Simulation summary

When interstitial H near the a-HfO$_{2}$/a-Al$_{2}$O$_{3}$ interface (depth of 2.7 Å in amorphous HfO$_{2}$ from interface 1, 1 O neighbor(s) in charge state +1, 2 Hf neighbor(s) in charge state -1) is calculated with DFT-r2SCAN (remark: one site in one model; a metastable level in HSE06; includes a wider rearrangement of the stack; the H stays a proton, with its electrons on the stack's own atoms; its depth differs with its charge; the same calculation in HSE06 missed its lab check), the thermodynamic charge-state transition energy (+1/0) measured from the valence band top of amorphous HfO$_{2}$ is 4.12 eV.
We ran HISS on O vacancy near the amorphous HfO$_{2}$/amorphous SiO$_{2}$ interface (within non-crystalline HfO$_{2}$, 2.7 Å from interface no. 1) (remark: one site in one model; the same calculation in HSE06 missed its lab check) and found that its thermodynamic charge-state transition energy (+1/0) measured from the valence band top of amorphous HfO$_{2}$ is 5.06 eV.